{"formula": "trirutile MgTa2O6", "case": "Ta-site Au (AuTa), site fraction 1/8", "xc": "HSE", "theoretical electronic gap between occupied and empty levels [eV]": 2.333}
{"formula": "MnSe", "sg": "P4/nmm", "case": "Mn-site Bi (BiMn), site fraction 1/16", "xc": "r2SCAN+rVV10", "remark": "doubtful: it includes the strain energy of another functional's geometry", "substitution energy E_sub [eV]": 3.31}
{"formula": "Sc5SnTe5 (100) surface", "sg": "C2/m", "case": "slab thickness = 18.4 Å", "xc": "SOGGA", "remark": "doubtful: it includes the strain energy of another functional's geometry", "surface energy γ [J/m^2]": 1.13}
{"formula": "Nb3As2P", "sg": "Imm2", "xc": "HSE", "N(E) within ~0.4 eV of EF [states/eV per atom]": 0.169}
{"formula": "Zr4SnC2Sb", "sg": "P-6m2", "case": "neutral H interstitial (H_i), 32 atoms per supercell", "xc": "r²SCAN", "displacement d_max of the most displaced host atom [Å]": 0.149}
{"formula": "NbWMoS6", "sg": "P3m1", "case": "S-site Sb (SbS) (site 1 of 6), site fraction 1/24", "xc": "r2SCAN+D3(BJ)", "substitution energy E_sub [eV]": 2.37}
{"formula": "YPtAg2", "sg": "I4/mmm", "case": "neutral Pt-on-Y antisite defect (PtY), 36 atoms per supercell", "xc": "r²SCAN", "mean outward displacement of first-shell atoms from the defect site [Å]": -0.071, "displacement d_max of the most displaced host atom [Å]": 0.101}
{"formula": "Ti3Ta4SiC4", "sg": "P3m1", "case": "neutral Ti vacancy (VTi) (site 2 of 3), 48 atoms per supercell", "xc": "r²SCAN", "N(E) within ~0.4 eV of EF [states/eV per atom]": 0.454}
{"formula": "CuPN2", "sg": "I-42d", "case": "Mo substituting for P, 25% Mo", "xc": "HSE", "remark": "doubtful: differences from other cells or methods may come from unequal k-meshes, smearings or other settings", "maximum local spin moment [Bohr magnetons]": 0.562}
{"formula": "Pt2SnBi", "case": "(001) thin film, ~15 Å slab cut parallel to {10-10} of the hexagonal parent structure, with Sb occupying the outermost Bi sites", "xc": "optB88-vdW", "remark": "doubtful", "N(E) within ~0.2 eV of EF [states/eV per atom]": 0.471}
{"formula": "In3Cu2Co2Sb3 (11-20) surface", "sg": "P3m1", "case": "slab thickness = 8.3 Å", "xc": "BEEF-vdW", "N(E) within ~0.2 eV of EF [states/eV per atom]": 0.588}
{"formula": "hexagonal perovskite BaNiO3", "case": "Ni-site Ga (GaNi), site fraction 1/6", "xc": "GGA-PBEsol", "theoretical largest gap near EF [eV]": 1.251, "theoretical electronic gap between occupied and empty levels [eV]": 0.000}
{"formula": "orthorhombic LaYO3", "sg": "Pnma", "case": "Lu substituting for La, 12.5% Lu", "xc": "HISS", "theoretical largest gap near EF [eV]": 7.128, "theoretical electronic gap between occupied and empty levels [eV]": 7.128}
{"formula": "TiAu2Cu (110) surface", "sg": "P4/mmm", "case": "slab thickness = 4.2 Å", "xc": "LDA+SOC", "remark": "doubtful: it includes the strain energy of another functional's geometry", "surface energy γ [J/m^2]": 1.71}
{"formula": "ScAgCuIn", "sg": "F-43m", "case": "Cu-site Pt (PtCu), site fraction 1/8", "xc": "HISS", "N(E) within ~0.4 eV of EF [states/eV per atom]": 0.280}
{"formula": "Cd4Hg2SeSTe4", "sg": "C222", "xc": "r2SCANh", "remark": "doubtful: it includes the strain energy of another functional's geometry", "formation energy referenced to the I-4m2 phases of Cd2HgSTe2 and Cd2HgSeTe2 [meV atom⁻¹]": -0.257}